Computed values

In2Al3O8 [C2/m]; MACE-MPA-0 (machine-learned potential); arithmetic mean of the Voigt and Reuss shear moduli: 54.49 GPa; VRH-averaged elastic modulus E: 147.0 GPa; largest normal-mode wavenumber at the simulation cell's Brillouin-zone center: 652.4 cm-1; Poisson's ratio from the Hill-averaged bulk and shear moduli: 0.348; polycrystalline longitudinal sound velocity: 6.750 km/s; transverse sound velocity v$_t$ of the polycrystalline aggregate: 3.256 km/s
Mg2Cd2S3Te [P3m1]; PBEsol; arithmetic mean of the Voigt and Reuss shear moduli: 15.25 GPa; VRH-averaged elastic modulus E: 41.60 GPa; elastic stiffness constant C$_{11}$: 75.53 GPa; elastic stiffness constant C$_{12}$: 43.13 GPa; elastic stiffness constant C$_{13}$: 38.21 GPa